DFT results

According to PBE, rhombohedral Co3NiSi4 (R3, #146) has a DOS near E_F (about ±0.2 eV) of 0.384 states/eV per atom. According to PBE, rhombohedral IrCu6Al (R-3m, #166) (biaxially strained by -3% in the (0001) plane) has a DOS near E_F (about ±0.2 eV) of 0.496 states/eV per atom. At the WC level, tetragonal FeTe (P4/nmm) shows a DOS near E_F (about ±0.2 eV) of 0.719 states/eV per atom, a mean Fermi velocity ⟨v_F⟩ of 2.827 10⁵ m/s, a spin polarization near the Fermi level of 9.71 % and a maximum local spin moment of 1.911 μ_B. In the lab, it shows an ordered moment of 2 μB (for Fe, approximate value, slight excess Fe, neutron diffraction). At the rev-vdW-DF2 level, trigonal GaBNAs (P3m1, #156) shows a DOS near E_F (about ±0.2 eV) of 0.219 states/eV per atom. According to GFN1-xTB (tight binding), trigonal TiS2 (P-3m1, #164) (remark: doubtful: it relaxed to a cell whose proportions differ from the given one's by over 8%) has a DOS near E_F (about ±0.2 eV) of 0.357 states/eV per atom and a mean Fermi velocity ⟨v_F⟩ of 1.020 10⁵ m/s. According to PBE, hexagonal NiSe (P63/mmc) (-2% biaxial strain in the (0001) plane) has a DOS near E_F (about ±0.2 eV) of 0.655 states/eV per atom, a strain energy per atom of 7.236 meV per atom and an average in-plane normal stress (+ tensile, − compressive) of -3.884 GPa. According to PBE, cubic GaSi3 (Fm-3m, #225) (remark: doubtful) has a DOS near E_F (about ±0.2 eV) of 0.483 states/eV per atom and a mean Fermi velocity ⟨v_F⟩ of 12.26 10⁵ m/s. At the vdW-DF-C09 level, Heusler LiIrGa2 (biaxially strained by +1.5% in the (001) plane) shows a DOS near E_F (about ±0.2 eV) of 0.398 states/eV per atom and a mean Fermi velocity ⟨v_F⟩ of 7.999 10⁵ m/s.